{"compound": "the reaction CHCHCHCHCHCO* → CCHCHCHCHCO* + H* on Rh(111)", "method": "optB88-vdW//rev-vdW-DF2", "remark": "the same calculation in rev-vdW-DF2 missed its lab check", "activation energy (Ea) relative to the adsorbed reactant state [eV]": 0.40}
{"compound": "the reaction Mo((CH3)3CN)2(N(CH3)2)2* → Mo((CH3)3CN)2(N(CH3)2)* + N(CH3)2* on Mo(110) precovered with 4.6 NH per nm²", "system": "1.75 nm² cell", "method": "r²SCAN+rVV10//rev-vdW-DF2", "remark": "the same calculation in rev-vdW-DF2 missed its lab check on clean surfaces' barriers", "activation energy (Ea) relative to the adsorbed reactant state [eV]": 0.44, "TS energy vs. gas-phase reactant [eV]": -3.54, "ΔΔE_TS (covered − clean, each vs. gas phase) [eV]": 1.00}
{"compound": "CH4* → CH3* + H* on Ru(0001) at a CH3 precoverage of 6.9 nm⁻²", "system": "in-plane cell area 1.02 nm²", "method": "RPBE//rev-vdW-DF2", "remark": "the reactant is unbound in this method, so this means little", "activation energy (Ea) relative to the adsorbed reactant state [eV]": 1.21}
{"compound": "the reaction CHNH2* → NH2* + CH* on Al/Ni-terminated NiAl(110)", "method": "r²SCAN+rVV10//rev-vdW-DF2", "remark": "the same calculation in rev-vdW-DF2 missed its lab check", "activation energy (Ea) relative to the adsorbed reactant state [eV]": 0.92}
{"compound": "reaction Mo(N(CH3)2)(NH)* → Mo(N(CH3)2)N* + H* on Mo/N-terminated β-Mo2N(001)", "method": "RPBE//rev-vdW-DF2", "activation energy (Ea) relative to the adsorbed reactant state [eV]": 1.22}
{"compound": "reaction Si2H6* → 2 SiH3* on Si-terminated tetragonal MoSi2(112) precovered with 12.1 O per nm²", "system": "in-plane cell area 1.24 nm²", "method": "optB88-vdW//rev-vdW-DF2", "remark": "the same calculation in rev-vdW-DF2 missed its lab check on clean surfaces' barriers; the surface itself rearranges; the layer has a lower arrangement that the search missed; the layer rearranges into a lower form than its reference; may include a further rebuilding of the surface; only an estimate, as no saddle converged", "activation energy (Ea) relative to the adsorbed reactant state [eV]": 2.21, "reverse barrier referenced to the products adsorbed separately [eV]": 1.67}
{"compound": "surface reaction SiCl3OCH(CH3)2_ads → SiCl2OCH(CH3)2_ads + Cl_ads on C54-type TiSi2(131) terminated by both Si and Ti atoms (axis convention a < b < c)", "method": "RPBE//rev-vdW-DF2", "remark": "the reactant is unbound in this method, so this means little", "activation energy (Ea) relative to the adsorbed reactant state [eV]": 0.21}
{"compound": "CCHCHCHC* → CHCHCHC* + C* on Ir(111)", "method": "rev-vdW-DF2", "remark": "this method missed its lab check", "activation energy (Ea) relative to the adsorbed reactant state [eV]": 1.66}